In3SeF7 (P3m1) by r²SCAN+rVV10 -> E(VB) − E(VB−1) 0.00 eV
TiO(SeO$_{4}$) (C2/c) by DFT-r2SCAN -> E(VB) − E(VB−1) 0.00 eV
CeOBr2 (P63/mmc) by r²SCAN+rVV10 -> E(VB) − E(VB−1) 0.00 eV
Ba$_{2}$HfO$_{4}$ (Pbam) by DFT-r2SCAN -> E(VB) − E(VB−1) 0.00 eV
ordered Cs$_{0.25}$Rb$_{0.25}$Na$_{0.5}$I (P2/m) by r²SCAN+rVV10 -> E(VB) − E(VB−1) 0.00 eV
ε-VO(PO4) (Cc) by DFT-r2SCAN -> E(VB) − E(VB−1) 0.17 eV
Cs2PbGeCl6 (Fm-3m) by r²SCAN+rVV10 -> E(VB) − E(VB−1) 2.63 eV
K$_{2}$SeI$_{2}$Br$_{4}$ (I4/m) by r²SCAN+rVV10 -> E(VB) − E(VB−1) 0.00 eV